compound	case	theory	remark	deformation energy of the surface [eV]	deformation energy of the adsorbate [eV]	interaction energy of the deformed adsorbate and surface [eV]	nonlocal dispersion term of the adsorption energy [eV]	zero-point energy change on adsorption [eV]	highest harmonic wavenumber of the adsorbate [cm-1]
HCl on the OH/H-terminated Si₀.₅Ge₀.₅(100) surface (OH on each dimer's Si, H on its Ge, on alternate sides of the row)	undissociated, 0.82 molecules/nm²	r2SCAN+rVV10	one random arrangement of the alloy	0.04	0.04	-0.57	-0.11	0.05	2298